Calculated properties

When a 2D slab of SnSSe (in-plane strain: +0.8%, biaxial) is calculated with r2SCAN+rVV10, the hole effective mass (harmonic mean over directions) is 0.391 m₀.
When CdZnTe2 (Pmm2) (+0.5% biaxial strain in the (001) plane) is calculated with DFT (PBEsol), the hole effective mass (harmonic mean over directions) is 0.150 m₀.
We ran DFT (PBEsol) on ordered Si₀.₅Ge₀.₅ (#44) (ε_[100] = -1.6%, uniaxial) (remark: doubtful: the gap is so narrow that the bands may be inverted) and found that its hole effective mass (harmonic mean over directions) is 0.146 m₀.
We ran WC on ordered Ga₀.₅In₀.₅N (#166) (remark: doubtful) and found that its hole effective mass (harmonic mean over directions) is 0.588 m₀.
We ran r2SCAN meta-GGA on Sc₄YN₅ (#166) and found that its hole effective mass (harmonic mean over directions) is 0.353 m₀.
When ordered MoS₀.₂₅Se₁.₇₅ (#156) ((0001) in-plane biaxial strain of -1.6%) is calculated with PBE+D3(BJ), the hole effective mass (harmonic mean over directions) is 1.318 m₀, the ΔE vs. the undeformed cell is 7.540 meV per atom and the average in-plane stress (σxx + σyy)/2 (tensile > 0) is -3.857 GPa.
We ran DFT (PBEsol) on Zn2Cd3S4Te (I-4m2) and found that its hole effective mass (harmonic mean over directions) is 0.480 m₀, its VRH shear modulus G is 18.79 GPa, its E_Hill is 51.19 GPa, its C11 is 97.15 GPa and its C12 is 35.24 GPa.
We ran GFN1-xTB (tight binding) on AlB₄N₅ (#160) ((101̄0) in-plane biaxial strain of -2%) (remark: doubtful) and found that its hole effective mass (harmonic mean over directions) is 2.803 m₀.
When Hf₃Ge₃N₈ (#5) is calculated with DFT (PBE), the hole effective mass (harmonic mean over directions) is 0.903 m₀.
When Mo2S2SeTe (P3m1) (+1% biaxial strain in the (0001) plane) is calculated with r2SCAN+rVV10 (remark: doubtful: the gap is so narrow that the bands may be inverted), the hole effective mass (harmonic mean over directions) is 0.895 m₀.
We ran DFT (PBE) on ordered Hf₀.₅Ti₀.₅O₂ (#4) (remark: doubtful) and found that its hole effective mass (harmonic mean over directions) is 3.027 m₀.
When Ga4TeSe3 (P3m1) (at 1 GPa) is calculated with PBE+D3(BJ), the hole effective mass (harmonic mean over directions) is 0.137 m₀.
When W₂Mo₂SSe₇ (#156) ((0001) in-plane biaxial strain of -2.4%) is calculated with GFN1-xTB (tight binding), the hole effective mass (harmonic mean over directions) is 1.207 m₀, the ΔE vs. the undeformed cell is 12.92 meV per atom and the average in-plane stress (σxx + σyy)/2 (tensile > 0) is -4.721 GPa.
When Cu₂InGaO₄ (#164) is calculated with DFT-LDA (remark: doubtful), the hole effective mass (harmonic mean over directions) is 3.001 m₀.
We ran DFT (PBE) on LaLuAl₂O₆ (#121) (ε_[110] = +1%, uniaxial) (remark: doubtful) and found that its hole effective mass (harmonic mean over directions) is 1.158 m₀.
We ran r2SCAN meta-GGA on InBAsSb (#156) (remark: doubtful: the gap is so narrow that the bands may be inverted) and found that its hole effective mass (harmonic mean over directions) is 0.097 m₀.
We ran DFT (PBE) on Li₆Hf₂S₇ (#15) (remark: doubtful) and found that its hole effective mass (harmonic mean over directions) is 0.602 m₀.
When Sc6InAlN8 (Pmmm) (+1.5% uniaxial strain along [100], other dimensions held) is calculated with DFT (PBE), the hole effective mass (harmonic mean over directions) is 0.369 m₀, the ΔE vs. the undeformed cell is 3.001 meV per atom and the uniaxial stress (tension positive) is 5.816 GPa.
When Ge2Al2O5 (P-3m1) (on the lattice of Ge2Ga2O5) is calculated with rVV10, the hole effective mass (harmonic mean over directions) is 1.022 m₀.
We ran DFT-LDA on cadmium metastannate (CdSnO₃) (#12) ((010) in-plane biaxial strain of +1%) (remark: doubtful) and found that its hole effective mass (harmonic mean over directions) is 2.651 m₀.
When CdZnSiO₄ (#74) is calculated with PBE+D3(BJ) (remark: doubtful), the hole effective mass (harmonic mean over directions) is 1.515 m₀.
When Cs3CoBr5 (I4/mcm) is calculated with DFT (PBEsol), the hole effective mass (harmonic mean over directions) is 5.520 m₀ and the largest on-site spin moment is 2.274 μB.
We ran PBEsol+U on Mg₂TiSiO₆ (#146) (remark: doubtful) and found that its hole effective mass (harmonic mean over directions) is 1.671 m₀.
When a 2D slab of BiSb₃Te₆ (in-plane strain: +3%, biaxial) is calculated with GLLB-SC, the hole effective mass (harmonic mean over directions) is 0.599 m₀.